Computed values

Formula & Space group & Method & Result \\
\hline
Sr$_2$ZnBiN & P2$_1$/m, #11 & r²SCAN+rVV10 & RMS atomic displacement (Sr, a axis, 298 K) 0.098 angstrom; rms vibrational amplitude of Sr in the b direction at 298 K 0.102 angstrom; root-mean-square displacement of strontium along the c axis at 298 K 0.098 angstrom; RMS atomic displacement (Zn, a axis, 298 K) 0.091 angstrom; rms vibrational amplitude of Zn in the b direction at 298 K 0.096 angstrom; root-mean-square displacement of zinc along the c axis at 298 K 0.123 angstrom \\
B & Pnnm & r2SCAN & RMS atomic displacement (B, a axis, 298 K) 0.056 angstrom; rms vibrational amplitude of B in the b direction at 298 K 0.056 angstrom; root-mean-square displacement of boron along the c axis at 298 K 0.062 angstrom \\
Na$_5$MnO$_4$ & Pmn2$_1$, #31 & r²SCAN+U & RMS atomic displacement (O, a axis, 298 K) 0.098 angstrom; rms vibrational amplitude of O in the b direction at 298 K 0.099 angstrom; root-mean-square displacement of oxygen along the c axis at 298 K 0.103 angstrom \\
Y$_3$ONTe$_2$ & Pnma, #62 & r2SCAN & RMS atomic displacement (N, a axis, 298 K) 0.092 angstrom; rms vibrational amplitude of N in the b direction at 298 K 0.082 angstrom; root-mean-square displacement of nitrogen along the c axis at 298 K 0.080 angstrom; RMS atomic displacement (Te, a axis, 298 K) 0.089 angstrom; rms vibrational amplitude of Te in the b direction at 298 K 0.095 angstrom; root-mean-square displacement of tellurium along the c axis at 298 K 0.105 angstrom \\
BaPr$_2$In$_2$O$_7$ & P4$_2$/mnm, #136 & r2SCAN & root-mean-square displacement of oxygen along the c axis at 298 K 0.096 angstrom; √⟨u_⊥c²⟩ of O at 298 K 0.093 angstrom \\
TiAuAl & P6$_3$/mmc, #194 & r2SCAN & root-mean-square displacement of titanium along the c axis at 298 K 0.075 angstrom; √⟨u_⊥c²⟩ of Ti at 298 K 0.078 angstrom; root-mean-square displacement of gold along the c axis at 298 K 0.102 angstrom; √⟨u_⊥c²⟩ of Au at 298 K 0.071 angstrom; root-mean-square displacement of aluminum along the c axis at 298 K 0.125 angstrom; √⟨u_⊥c²⟩ of Al at 298 K 0.075 angstrom \\
AgPb$_4$O$_4$Cl & P4/n, #85 & r²SCAN+rVV10 & root-mean-square displacement of silver along the c axis at 298 K 0.133 angstrom; √⟨u_⊥c²⟩ of Ag at 298 K 0.140 angstrom; root-mean-square displacement of lead along the c axis at 298 K 0.120 angstrom; √⟨u_⊥c²⟩ of Pb at 298 K 0.118 angstrom; root-mean-square displacement of oxygen along the c axis at 298 K 0.147 angstrom; √⟨u_⊥c²⟩ of O at 298 K 0.134 angstrom \\
lanthanum disilicate & P1, #1 & r2SCAN & RMS atomic displacement (O, a axis, 298 K) 0.088 angstrom; rms vibrational amplitude of O in the b direction at 298 K 0.088 angstrom; root-mean-square displacement of oxygen along the c axis at 298 K 0.090 angstrom \\
InGa$_2$MoO$_6$ & C2/c, #15 & r²SCAN+U & RMS atomic displacement (Mo, a axis, 298 K) 0.063 angstrom; rms vibrational amplitude of Mo in the b direction at 298 K 0.058 angstrom; root-mean-square displacement of molybdenum along the c axis at 298 K 0.055 angstrom; RMS atomic displacement (O, a axis, 298 K) 0.083 angstrom; rms vibrational amplitude of O in the b direction at 298 K 0.078 angstrom; root-mean-square displacement of oxygen along the c axis at 298 K 0.072 angstrom \\
PbCl2-type ThS2 & Pnma & r2SCAN & RMS atomic displacement (Th, a axis, 298 K) 0.081 angstrom; rms vibrational amplitude of Th in the b direction at 298 K 0.083 angstrom; root-mean-square displacement of thorium along the c axis at 298 K 0.085 angstrom; RMS atomic displacement (S, a axis, 298 K) 0.087 angstrom; rms vibrational amplitude of S in the b direction at 298 K 0.094 angstrom; root-mean-square displacement of sulfur along the c axis at 298 K 0.087 angstrom \\
BaGe$_2$P$_2$ & P4$_2$mc, #105 & r2SCAN & root-mean-square displacement of barium along the c axis at 298 K 0.112 angstrom; √⟨u_⊥c²⟩ of Ba at 298 K 0.120 angstrom; root-mean-square displacement of germanium along the c axis at 298 K 0.087 angstrom; √⟨u_⊥c²⟩ of Ge at 298 K 0.088 angstrom; root-mean-square displacement of phosphorus along the c axis at 298 K 0.103 angstrom; √⟨u_⊥c²⟩ of P at 298 K 0.091 angstrom \\
MgV$_2$O$_4$ & I4$_1$/a, #88 & r²SCAN+U & root-mean-square displacement of magnesium along the c axis at 298 K 0.070 angstrom; √⟨u_⊥c²⟩ of Mg at 298 K 0.070 angstrom; root-mean-square displacement of vanadium along the c axis at 298 K 0.062 angstrom; √⟨u_⊥c²⟩ of V at 298 K 0.062 angstrom; root-mean-square displacement of oxygen along the c axis at 298 K 0.069 angstrom; √⟨u_⊥c²⟩ of O at 298 K 0.071 angstrom \\
Sr$_3$MgGeN$_4$ & Pnna, #52 & r2SCAN & RMS atomic displacement (Sr, a axis, 298 K) 0.083 angstrom; rms vibrational amplitude of Sr in the b direction at 298 K 0.091 angstrom; root-mean-square displacement of strontium along the c axis at 298 K 0.089 angstrom; RMS atomic displacement (Mg, a axis, 298 K) 0.077 angstrom; rms vibrational amplitude of Mg in the b direction at 298 K 0.069 angstrom; root-mean-square displacement of magnesium along the c axis at 298 K 0.085 angstrom \\
BaAs$_2$O$_6$ & C2/c, #15 & r2SCAN & RMS atomic displacement (O, a axis, 298 K) 0.096 angstrom; rms vibrational amplitude of O in the b direction at 298 K 0.094 angstrom; root-mean-square displacement of oxygen along the c axis at 298 K 0.095 angstrom \\
Ge$_2$SbSe$_3$ & P2$_1$/m, #11 & r²SCAN+rVV10 & RMS atomic displacement (Se, a axis, 298 K) 0.146 angstrom; rms vibrational amplitude of Se in the b direction at 298 K 0.107 angstrom; root-mean-square displacement of selenium along the c axis at 298 K 0.159 angstrom \\
Cs$_2$KMn(CN)$_6$ & P2$_1$/c, #14 & r2SCAN & RMS atomic displacement (Mn, a axis, 298 K) 0.166 angstrom; rms vibrational amplitude of Mn in the b direction at 298 K 0.147 angstrom; root-mean-square displacement of manganese along the c axis at 298 K 0.161 angstrom; RMS atomic displacement (C, a axis, 298 K) 0.190 angstrom; rms vibrational amplitude of C in the b direction at 298 K 0.175 angstrom; root-mean-square displacement of carbon along the c axis at 298 K 0.191 angstrom \\